First-principles data

1. rhombohedral Ga2PAs (R3m, rhombohedral): PET-OMat-S (machine-learned potential) volume 22.3 Å³ per atom